InSeF in P6₃mc was studied in SevenNet-0 (machine-learned potential), where its volume equals 20.0 Å³ per atom.

TlSe-type In₀.₅Ga₀.₅Te (-2% biaxial strain in the (110) plane) was studied in HISS, where its energy relative to the unstrained cell equals 4.736 meV/atom and its mean in-plane stress, positive in tension equals -1.285 GPa.